r2SCAN+rVV10 predicts that RhInF₆ (C2/m, No. 12) has a mean Bader atomic volume of indium of 11.3 Å3, a mean Bader atomic volume of rhodium of 11.9 Å3 and a mean Bader atomic volume of fluorine of 13.3 Å3.
DFT (r2SCAN) gives SnAu₅Ag₄ (P4/mmm, No. 123) a mean Bader atomic volume of silver of 16.1 Å3, a mean Bader atomic volume of gold of 20.2 Å3 and a mean Bader atomic volume of tin of 18.0 Å3.
DFT (r2SCAN) gives LaIrC2 (Cc) a mean Bader atomic volume of lanthanum of 19.6 Å3, a mean Bader atomic volume of iridium of 20.1 Å3 and a mean Bader atomic volume of carbon of 10.6 Å3.
r2SCAN+rVV10 predicts that GaGe2Bi (I-42d) has a mean Bader atomic volume of gallium of 20.2 Å3, a mean Bader atomic volume of germanium of 26.6 Å3 and a mean Bader atomic volume of bismuth of 34.9 Å3.
DFT (r2SCAN) predicts that PtRhNiMn (Pmmm, No. 47) has a mean Bader atomic volume of manganese of 9.7 Å3, a mean Bader atomic volume of nickel of 10.8 Å3, a mean Bader atomic volume of rhodium of 15.4 Å3 and a mean Bader atomic volume of platinum of 17.8 Å3.
DFT (r2SCAN) predicts that CdRb₄F₆ (R3̄c, No. 167) has a mean Bader atomic volume of rubidium of 25.7 Å3, a mean Bader atomic volume of cadmium of 13.7 Å3 and a mean Bader atomic volume of fluorine of 16.7 Å3.
DFT (r2SCAN) predicts that BaRh6Bi4 (P-6m2) has a mean Bader atomic volume of barium of 24.0 Å3, a mean Bader atomic volume of rhodium of 19.2 Å3 and a mean Bader atomic volume of bismuth of 21.3 Å3.
DFT (r2SCAN) gives Ga₃Nb₂ (P4/m, No. 83) a mean Bader atomic volume of niobium of 15.9 Å3 and a mean Bader atomic volume of gallium of 16.4 Å3.
r2SCAN+U predicts that WCoYNaO₆ (P2₁, No. 4) has a mean Bader atomic volume of sodium of 8.0 Å3, a mean Bader atomic volume of yttrium of 11.9 Å3, a mean Bader atomic volume of cobalt of 9.1 Å3, a mean Bader atomic volume of tungsten of 8.6 Å3 and a mean Bader atomic volume of oxygen of 12.9 Å3.
DFT (r2SCAN) gives Mn₄CaGe₆ (I4̄2m, No. 121) a mean Bader atomic volume of calcium of 13.8 Å3, a mean Bader atomic volume of manganese of 12.6 Å3 and a mean Bader atomic volume of germanium of 21.4 Å3.
DFT (r2SCAN) gives In2AsSe (R-3m) a mean Bader atomic volume of indium of 19.7 Å3, a mean Bader atomic volume of arsenic of 26.5 Å3 and a mean Bader atomic volume of selenium of 29.1 Å3.
r2SCAN+rVV10 gives AcHBrCl (R3m, No. 160) a mean Bader atomic volume of actinium of 23.4 Å3, a mean Bader atomic volume of hydrogen of 9.7 Å3, a mean Bader atomic volume of bromine of 38.1 Å3 and a mean Bader atomic volume of chlorine of 32.1 Å3.
r2SCAN+U gives NpInBaBr₆ (P3̄1c, No. 163) a mean Bader atomic volume of barium of 29.2 Å3, a mean Bader atomic volume of indium of 34.0 Å3, a mean Bader atomic volume of neptunium of 22.4 Å3 and a mean Bader atomic volume of bromine of 45.0 Å3.
DFT (r2SCAN) predicts that GaNi₂LaN (Cmcm, No. 63) has a mean Bader atomic volume of lanthanum of 19.0 Å3, a mean Bader atomic volume of nickel of 13.7 Å3, a mean Bader atomic volume of gallium of 15.2 Å3 and a mean Bader atomic volume of nitrogen of 12.1 Å3.
r2SCAN+rVV10 gives La₃NSe₃ (Pnma, No. 62) a mean Bader atomic volume of lanthanum of 21.8 Å3, a mean Bader atomic volume of nitrogen of 16.7 Å3 and a mean Bader atomic volume of selenium of 34.0 Å3.
DFT (r2SCAN) gives SnCo₂Zr₂ (Cmmm, No. 65) a mean Bader atomic volume of zirconium of 14.9 Å3, a mean Bader atomic volume of cobalt of 15.9 Å3 and a mean Bader atomic volume of tin of 26.8 Å3.